HSE06+D3(BJ) run on MoVS2Se2 (P3m1), at 4 GPa finished: net magnetization = 0.17 μB/atom